Simulation summary

When polar orthorhombic (Pca21) ZrO2 with Lu on 6.25% of the cation sites and compensating vacancies on 1.56% of the O sites ((111) film at 0% biaxial strain, one quasi-random Zr30Lu2O63 cell) is calculated with r2SCAN+rVV10, the unit-cell volume per cation site is 34.15 Å3, the average anion off-centring along the polar direction, relative to the fluorite sites is 0.271 angstrom and the σ_∥ (mean in-plane stress, tensile positive) is 0.1 GPa.

When the fragmentation of gaseous HfCl₂(NH₃)⁺ to HfCl(NH₃)⁺ and a neutral Cl atom is calculated with ωB97M-V//ωB97X-D3(BJ) (remark: not checked against measurements; spin-contaminated), the 0 K dissociation energy is 4.92 eV.

We ran ωB97X-D3(BJ) on the gas-phase TS for protolytic formation of Rh(HCOO)(CO)₂ from Rh(CH₂CHCH₂)(CO)₂ and HCOOH with release of CH₃CHCH₂ (singlet path) and found that its forming H–C bond length is 1.44 angstrom and its Mayer bond order of the developing hydrogen–carbon bond is 0.48.

We ran B2GP-PLYP-D3(BJ)//ωB97X-D3(BJ) on the gas-phase DEA reaction SiOCl + e⁻ → SiCl⁻ + O (remark: not checked against measurements) and found that its thermodynamic threshold energy at 0 K is 4.44 eV.

We ran transition-state theory on rev-vdW-DF2//r2SCAN+rVV10 on the reaction OH* + AcOH → OAc* + H2O (AcOH = acetic acid) on disordered RuO₂ adlayer on Ru(0001) with surface OH coverage of 3.8 per nm² (model of native RuOx on Ru) (1.57 nm² cell, gas at 10 Pa) (remark: not checked against measurements; an upper limit; its electronic state is in doubt; one patch of a glass that a learned potential made; the path is probably at a poor site) and found that its E_a for desorption of the gaseous product (Arrhenius, 250 °C) is 0.70 eV and its log10 k_des (k_des in s⁻¹) for the gaseous product at 250 °C is 9.8.

When the reaction imidazole → N2C3H3* + H* (by N-H scission) on clean (111) surface of copper (0.88 nm² cell) is calculated with optB88-vdW//r2SCAN+rVV10 (remark: r2SCAN+rVV10 missed its lab check on barriers), the activation barrier from the adsorbed state is 1.49 eV and the ΔE‡ relative to the separated reactants is 0.61 eV.

When V_O near the m-HfO₂(001)/a-SiO₂ interface (0.5 Å into the monoclinic HfO2 from interface 2) is calculated with HSE06 (remark: one site in one model; one charge is only metastable; this method missed its lab check), the ε(-1/-2) − E_VBM (monoclinic HfO₂) is 5.74 eV.

When Ba-doped polar orthorhombic Hf₀.₅Zr₀.₅O₂ (Pca2₁) with Ba on 3.12% of cation sites and charge-compensating vacancies on 1.56% of O sites ((001) film at -2% biaxial strain, one quasi-random Zr16Hf15BaO63 cell, single domain, axis 1 the long one and 3 along the polarization as counted from fluorite) is calculated with r2SCAN+rVV10 (remark: not checked against measurements), the C44 is 94 GPa, the C55 is 98 GPa and the C66 is 137 GPa.

When a surface O atom (bonded to 3 Al; accepting an H bond from O; 2.9 Å below the adsorbate-free surface's top heavy atom) beside intact adsorbed SiH2 on OH-terminated amorphous Al₂O₃ (7.2 OH nm⁻²) (coverage 0.90 per nm²) is calculated with r2SCAN on r2SCAN+rVV10 geometries (remark: one small patch, and a learned potential made the glass; the surface is metastable, as it has a lower form; at best metastable, as a reacted form is lower; a bond of the surface opens), the Q_Bader of O (ground state) is -1.64 e and the O Bader charge (core-hole state, incl. hole charge) is -0.95 e.

When Zr₅Al₃C [P6₃/mcm] (r2SCAN structure) is calculated with PBEsol, the average Fermi velocity is 3.75 ×10⁵ m/s.

When the Al(CH₃CH(CH₂)CH₃)2Cl surface species on the Al-terminated (110) facet of γ-phase TiAl is calculated with rev-vdW-DF2 (remark: some starts fell apart, so it may be short-lived), the r(Al–Cl) within the adsorbate is 2.43 angstrom.

When a Cl atom (in C2H5Cl3Mo; bonded to Mo; one of 2 alike) of the adsorbed product of the step O-MoCl4* + BEt3 → O-MoEtCl3* + BEt2Cl (earlier: MoCl5 binds at O-H and loses Cl as HCl) on α-cristobalite SiO2(101) with 4.9 single silanols per nm² (coverage 0.61 per nm²) is calculated with HSE06 ΔSCF on r2SCAN+rVV10 geometries (remark: its lab check passed, but had no case like this; the product may have lower forms), the E_B(Cl 2p3/2) (adsorbate-free surface E_vac = 0, calibrated to one experimental line) is 204.84 eV.

We ran one-shot HSE06 on r2SCAN+rVV10 orbitals and geometries on a (111)-cut slab of cubic HfO₂ (P4̄3m) with 5 cationic layers and vacuum on both sides (at -4.5% biaxial strain, bare, held to its symmetry) (remark: not checked against measurements) and found that its parent-crystal energy at the film's strain, referenced to the bulk monoclinic P21/c phase at zero strain is 285.3 meV per cation.

When a single interstitial Ru atom in a-MgSiO₃ (charge -1, Fermi level at mid-gap, mean over cells' lowest sites) is calculated with DD-PBE0 on r2SCAN geometries (remark: not checked against measurements; a learned potential made the glass), the solution energy relative to a free ruthenium atom is 0.38 eV.

When a C atom (in C3H9Si; bonded to 3 H and Si; one of 3 alike) of the adsorbed product of the step N-H* + SiMe3Cl → N-SiMe3* + HCl on β-Si3N4(0001) with 6.0 NH2 and 6.0 NH per nm² (coverage 0.67 per nm²) is calculated with r2SCAN on r2SCAN+rVV10 geometries (remark: the product may have lower forms), the Q_Bader of C (ground state) is -0.73 e, the C Bader charge (core-hole state, incl. hole charge) is -1.39 e, the ΔN_Bader of the adsorbate (core-hole state minus ground state, overestimates charge transfer) is 0.10 and the range (max − min) of C 1s shifts over like atoms in the initial-state approximation is 0.20 eV.

When layered hexagonal AlN alloyed with La (25% of the cation sublattice), flat layers imposed (stress-free, one quasi-random Al36La12N48 cell) is calculated with LDA (remark: not checked against measurements), the a lattice parameter is 3.549 angstrom and the c-axis lattice parameter is 4.410 angstrom.

We ran r²SCAN on the (V_Ga + Hᵢ) complex in InGaZnO₄ (IGZO) [P2/m] (with its cations ordered, net spin 0 μB at charge 0 and 1 μB at charge -1, in a metastable form at charge 0) (remark: one charge is never the lowest (negative U); a lower electronic state was found; such barriers missed their lab check, and real ones can be far lower) and found that its classical electron capture barrier at charge 0 from the configuration coordinate diagram is 1.19 eV, its Marcus electron-capture barrier, q = 0 is 1.52 eV, its classical hole trapping barrier from configuration-coordinate potential energy curves, defect charge -1 before capture is 0.04 eV and its nonradiative hole capture barrier in the Marcus approximation, charge state -1 before capture is 0.04 eV.

We ran rev-vdW-DF2//r2SCAN+rVV10 on the removal of one surface atom as SiH4(g) on Si(110), with one H on each top Si atom, after adsorbing 4.8 H per nm² (1.25 nm² cell) (remark: not checked against measurements; a rebuilt layer, which a real surface needn't reach; an upper bound) and found that its ΔE_removal at the most favorable site found, with any ligands drawn from the surface is 0.72 eV.

We ran RPBE//r2SCAN+rVV10 on the reaction MoOCl4 → MoOCl3* + Cl* (dissociative adsorption) on bare Mo(110) (1.12 nm² cell) (remark: not checked against measurements) and found that its reaction energy relative to the separated reactants is -3.84 eV.

We ran PBEsol on W at the coincidence interface of Ir(111) with Ti-terminated TiN(111) (one solute atom per 1.02 nm², matched at 16:13 surface cells, rotated by 13.9°, TiN strained by 0.8% and 0.8%) (remark: not checked against measurements; an idealized interface, with no sites tried inside the TiN) and found that its minimum segregation energy over all sites, relative to a substitutional site in bulk Ir (negative if bound) is 0.18 eV.

We ran rev-vdW-DF2 on the Ta(CH₃O)N adsorbate on an ε-TaN(101̄1) slab with N termination and found that its r(Ta–N) within the adsorbate is 1.91 angstrom.

We ran r²SCAN on B at the Σ3 (111)[1-10] symmetric tilt grain boundary in fcc Rh (most stable site, one solute atom per 0.75 nm²) and found that its minimum B-Rh distance from the solute is 2.03 angstrom, its Q_Bader(B solute) is 0.31 e and its Voronoi volume of the B solute is 8.3 Å3.

When an O atom (bonded to 2 In, 1 Ga and 1 Zn; 3.52 Å from the defect) at an O vacancy holding one H (charge -1; as H on metal; the missing O was bonded to 2 In and 2 Zn; nearest metals Zn at 1.6 Å, In at 1.9 Å, Zn at 2.3 Å, In at 2.8 Å and Zn at 3.5 Å) in amorphous In-Ga-Zn oxide (In:Ga:Zn = 1:1:2) is calculated with LAK on r2SCAN geometries (remark: such values missed their lab check; a learned potential made the glass; metals trap two of the electrons, and in HSE06 such forms are almost never as stable as charge +1), the ¹⁷O quadrupole coupling constant (C_Q) is 2.02 MHz.

When CH₃C(CH)O adsorbed at the Si-terminated (011) face of MnP-structured RhSi, with axes b < a < c is calculated with optB88-vdW//rev-vdW-DF2 (remark: the same calculation in rev-vdW-DF2 missed its lab check), the energy of formation from CH₄(g), H₂O(g) and H₂(g) is 1.94 eV.